DFT results

According to r²SCAN shifted to the HSE06 gap, MgGa2O4 in R3m has an E_onset (direct absorption, α = 1/μm) of 4.55 eV, a calculated absorption edge offset above Eg of 0.19 eV, an E_onset (direct absorption, α = 10/μm) of 5.53 eV, a direct-transition absorption coefficient α(589 nm) of 0.00 per μm and an ideal PCE at 0.5 μm absorber thickness (direct transitions only) of 0.0 %. According to r²SCAN+U shifted to the HSE06 gap, CeCa2RbCl8 in P2/m has an E_onset (direct absorption, α = 1/μm) of 6.40 eV, a calculated absorption edge offset above Eg of 1.54 eV, an E_onset (direct absorption, α = 10/μm) of 7.95 eV, a direct-transition absorption coefficient α(589 nm) of 0.00 per μm and an ideal PCE at 0.5 μm absorber thickness (direct transitions only) of 0.0 %.